First-principles data

compound, space group, theory, result
C₅H₁₃NO, "P2₁2₁2₁, No. 19", HSE, calculated minimum vertical gap between the valence and conduction bands 7.05 eV; calculated fundamental gap including spin–orbit effects 6.99 eV
CaHBr₂, "C2/m, No. 12", HSE, calculated minimum vertical gap between the valence and conduction bands 6.26 eV; calculated fundamental gap including spin–orbit effects 6.02 eV; calculated Eg^dir (with SOC) 6.14 eV
Fr₂LiLuI₆, "Fm-3m, No. 225", HSE, calculated minimum vertical gap between the valence and conduction bands 4.29 eV; calculated fundamental gap including spin–orbit effects 4.03 eV; calculated Eg^dir (with SOC) 4.03 eV
TlPbCrCl₆, "P312, No. 149", r²SCAN+U+rVV10, calculated minimum vertical gap between the valence and conduction bands 2.25 eV; calculated fundamental gap including spin–orbit effects 2.16 eV
RbCdPuTe₃, "Cmcm, No. 63", HSE, calculated minimum vertical gap between the valence and conduction bands 2.03 eV
Sr₂ScBi₂, "Ibam, No. 72", HSE, calculated minimum vertical gap between the valence and conduction bands 0.84 eV; calculated fundamental gap including spin–orbit effects 0.53 eV
BiRhGeO₆, "P-31c, No. 163", HSE, calculated minimum vertical gap between the valence and conduction bands 0.57 eV
La₃BeScS₇, "P6₃, No. 173", HSE, calculated minimum vertical gap between the valence and conduction bands 1.98 eV; calculated fundamental gap including spin–orbit effects 1.92 eV